compound & symmetry & case & theory & remark & result \\
\hline
orthorhombic Sn$_{3}$GeO$_{8}$ & #47 & [001]–[010] shear strain: +0.75% & DFT (PBE) & - & hole effective mass (harmonic mean over directions) 1.664 m0; ΔE vs. the undeformed cell 0.074 meV atom⁻¹; shear stress 0.285 GPa \\
monoclinic Ge$_{4}$SSe$_{2}$Te & #6 & - & DFT (PBEsol) & - & hole effective mass (harmonic mean over directions) 0.521 m0 \\
tetragonal Sn$_{5}$Mg$_{3}$O$_{8}$ & #99 & - & rev-vdW-DF2 & - & hole effective mass (harmonic mean over directions) 1.516 m0 \\
rhombohedral PbZnS$_{2}$ & #166 & - & RPBE & doubtful: the gap is so narrow that the bands may be inverted & hole effective mass (harmonic mean over directions) 0.324 m0 \\
LaPb2TaO6 & C2/m & +3% biaxial strain in the (001) plane, other dimensions held & DFT (PBEsol) & doubtful & hole effective mass (harmonic mean over directions) 0.872 m0 \\
trigonal In$_{5}$AlP$_{5}$As & #156 & +2.4% axial strain in the [1$\bar{1}$00] direction & DFT (r2SCAN) & - & hole effective mass (harmonic mean over directions) 0.196 m0; ΔE vs. the undeformed cell 4.260 meV atom⁻¹; uniaxial stress σ (positive in tension) 2.267 GPa \\
rhombohedral Bi$_{2}$Sb$_{2}$S$_{3}$Se$_{3}$ & #160 & +1.5% axial strain in the [1$\bar{1}$00] direction & PBE+D3(BJ) & doubtful: the gap is so narrow that the bands may be inverted & hole effective mass (harmonic mean over directions) 0.377 m0 \\
monoclinic SnCO$_{4}$ & #4 & - & DFT (PBEsol) & doubtful & hole effective mass (harmonic mean over directions) 5.334 m0 \\